DFT results

According to DFT (LDA), the (001) surface plane of B11 TiCu (17.5 Å thick film) has a work function of 3.56 eV.
At the LAK level, the (110) surface plane of zinc-blende gallium nitride (8.0 Å thick film) shows an ionisation energy of 5.99 eV. As measured, GaN (P63mc) has an ionisation energy of 7.5 eV (p-type; sum of electron affinity and band gap).